formula & space group & system & method & remark & result \\
\hline
dangling bond of Si3≡C• type near the SiO2 interface with both polar faces of 4H-SiC (model 3) & - & 0.7 Å into the 4H-SiC from interface 2, the C face, (000-1), of 4H-SiC against SiO2, total charge 0, reaction: C• + H2 → C-H + H & HISS & one path at one site in one model; the same calculation in HSE06 missed its lab check & IS energy referenced to the separated reactants, neutral dangling bond and gas-phase H2 0.12 eV; apparent reaction barrier measured from the isolated neutral dangling bond and gaseous H2 0.50 eV; final-state energy relative to the isolated neutral dangling bond and gas-phase H2 0.16 eV; ΔE of reaction, isolated reactants to isolated products 0.03 eV \\
a-In-Zn-O (cation ratio In:Zn = 2:1) & - & Zn atom (bonded to 5 O; 3.20 Å from the defect) at interstitial H (charge -1; as a hydroxyl; nearest metals In at 2.5 Å, Zn at 2.5 Å, In at 2.6 Å, In at 2.7 Å and In at 3.0 Å) & r2SCAN & not checked against measurements; a learned potential made the glass; it may ionize in a larger cell; metals trap two of the electrons, and in HSE06 such forms are almost never as stable as charge +1; without the cell's charged background, about 0.2 eV higher per unit of positive charge; with the core hole its sign may differ & ΔEB(Zn 1s, initial state) with respect to the pristine-film Zn average -0.56 eV; initial-state Zn 1s core-level shift (CLS) from the same atom's binding energy in the pristine structure 0.19 eV \\
c-In2O3 & - & Ag incorporated on the In sublattice, charge -1, spin 1/2, on the In site with 6 O at a mean 2.19 Å, about C2 symmetry, nucleus: In with 6 O at 2.15 to 2.23 Å, 3.34 Å from the atom with the most spin, mean of 2 alike & r²SCAN on HSE06 geometries & - & quadrupolar coupling constant CQ of ¹¹⁵In -96.8 MHz; atomic spin population (Voronoi partitioning) -0.002 electrons \\
wurtzite GaN & - & Pt incorporated on the Ga sublattice, charge +2, spin 1/2, about Cs symmetry, nucleus: N with 4 Ga at 1.92 to 1.96 Å, 4.91 Å from the atom with the most spin, mean of 2 alike & HSE06 & - & isotropic ¹⁴N hfcc 3.48 MHz; ¹⁴N anisotropic hyperfine constant b (A∥ = a + 2b) 1.33 MHz; ¹⁴N quadrupole coupling constant e²qQ/h 0.18 MHz; EFG asymmetry parameter η 0.28; atomic spin population (Voronoi partitioning) 0.024 electrons; s-orbital spin population in the atom's PAW sphere 0.002 electrons \\
baddeleyite-type HfO2 & - & H in an interstitial position neighboring Sc incorporated on the Hf sublattice, charge -1, spin 1/2, about C1 symmetry, nucleus: Sc with 7 O at 2.10 to 2.23 Å and 1 H at 2.38 Å, part of the defect, 4.14 Å from the atom with the most spin & PBEsol on HSE06 geometries & this charge is never the stable one & atomic spin population (Voronoi partitioning) 0.020 electrons \\
amorphous phase of In-Ga-Zn-O with 10:1:1 cation stoichiometry & - & 10 non-hydroxyl O atoms (those within 4 Å of the defect) at interstitial H (charge -1; as a hydroxyl; nearest metals In at 2.4 Å, In at 2.5 Å, In at 2.7 Å, In at 2.9 Å and Ga at 3.2 Å) & r2SCAN & not checked against measurements; a learned potential made the glass; it may ionize in a larger cell; metals trap two of the electrons, and in HSE06 such forms are almost never as stable as charge +1; includes a lasting rearrangement of the glass; without the cell's charged background, about 0.2 eV higher per unit of positive charge & mean O 1s ΔBE (initial state, same atoms, defective minus defect-free) -0.06 eV \\
m-ZrO2 & - & Ge incorporated on the Zr sublattice neighboring Al incorporated on the Zr sublattice, charge 0, spin 1/2, about C1 symmetry, nucleus: O with 1 Ge at 1.80 Å and 2 Zr at 2.26 to 2.32 Å, 2.45 Å from the atom with the most spin & DD-PBE0 on HSE06 geometries & a lower, rearranged state exists & isotropic ¹⁷O hyperfine constant A_iso -27.1 MHz; electron–nuclear dipolar coupling constant T for ¹⁷O (A∥ = A_iso + 2T) -21.1 MHz; ¹⁷O quadrupole coupling constant -6.16 MHz; atomic spin population (Voronoi partitioning) 0.119 electrons \\
Al8SbAs7 & F-43m & B on Sb's site, an ordered alloy, with the pure elements as reservoirs & r²SCAN with HSE06 band edges & not checked against measurements & formation energy for EF in the middle of the band gap 2.24 eV; ground-state defect charge for EF − EV = Eg/2 -2 e \\
decomposition of RhCl(CO)2* to RhCl(CO)* + CO* on the (110) face of RhAl terminated by both aluminum and rhodium and carrying 15.8 Al adatoms per square nanometer & - & 1.01 nm² cell & rev-vdW-DF2 & this method missed its lab check on clean surfaces' barriers; the surface itself rearranges; a bond is so stretched that an adsorbate may be little more than its pieces; an adsorbed state may be short-lived; it may split as it lands; the barrier may be far too high, as the path may not begin at the reactant's lowest pose; the saddle has no imaginary mode on a rigid slab & forward activation barrier from the adsorbed reactant 0.19 eV \\
chlorine loss from adsorbed SiCl2F (SiCl2F* → SiClF* + Cl*) on the Mo/Si-terminated (110) slab of tetragonal MoSi2 & - & - & harmonic transition-state theory on r²SCAN+rVV10//rev-vdW-DF2 & the same calculation in rev-vdW-DF2 missed its lab check on barriers & lg(k_fwd/s⁻¹) at 200 °C 12.9; lg(k_fwd/s⁻¹) at 300 °C 13.0; lg(k_fwd/s⁻¹) at 400 °C 13.0; log10 of the reverse rate constant in s⁻¹ at 300 °C, per site at unit coverages 10.6 \\
H abstraction from CH3CH2I* forming CH2CH2I* and H* on Rh(111) functionalized with 1.9 acac per nm² & - & 1.57 nm² cell, acac: acetylacetonate & harmonic transition-state theory on rev-vdW-DF2 & this method missed its lab check on clean surfaces' barriers; an adsorbed state may be short-lived & log10 of the reverse rate constant in s⁻¹ at 300 °C, per site at unit coverages 6.9 \\
H_i defect in amorphous In-Ga-Zn oxide, cation ratio In:Ga:Zn = 2:1:2 & - & mean over sites & HISS + transition-state theory with r²SCAN prefactors & a learned potential made the glass; not checked against measurements & log10(rate/s⁻¹) at T = 100 °C, Grotthuss-type proton hop from O to O with the lowest barrier, charge +1 2.1 \\